- BSiPN4 (R3), +4.5% biaxial strain in the (10-10) plane: PBEsol static permittivity 7